clean (0001) surface of ruthenium, surface Ru atom (bonded to 9 Ru, and to 2 C of the adsorbate; 0.1 Å above the adsorbate-free surface's top heavy atom; one of 2 alike) beside intact adsorbed C2H2, 0.99 nm⁻² coverage by RPBE ΔSCF on r2SCAN+rVV10 geometries => Ru 3d5/2 BE (vs. EF, one-point calibration to experiment) 279.86 eV, Ru 3d5/2 relative binding energy (substrate line set to zero) -0.13 eV
clean RuAl(110) slab, surface Ru atom (bonded to H, 6 Al and 4 Ru, and to 2 C of the adsorbate; 0.2 Å above the adsorbate-free surface's top heavy atom) beside reacted ZnEt2 (split into C2H5Zn (on Ru) and C2H5 (on Ru)), 1.00 nm⁻² coverage by RPBE ΔSCF on r2SCAN+rVV10 geometries (remark: its lab check passed, but had no case like this; its calibration, in a metal, may not carry over; other products may be lower) => Ru 3d5/2 BE (vs. EF, one-point calibration to experiment) 279.16 eV